| Crystal | System | Functional | Remark | est. post-escape outward K.E. of HCl (recoil energy 0.4378 eV) [eV] | est. post-escape outward K.E. of HCl (recoil energy 0.5059 eV) [eV] | est. post-escape outward K.E. of HCl (recoil energy 0.8432 eV) [eV] |
|---|---|---|---|---|---|---|
| initially bare amorphous HfO2, then modified (added HCl: 10.0 per nm²) | recoil ejection of HCl from the surface, kick along the outward normal to the group HCl as a whole, which has no covalent bonds to the surface and whose Cl lies 1.31 Å below the highest atom, 1.19 nm² cell at 0 K | r²SCAN molecular dynamics | not checked against measurements; a learned potential made the glass | 0.06 | 0.14 | 0.48 |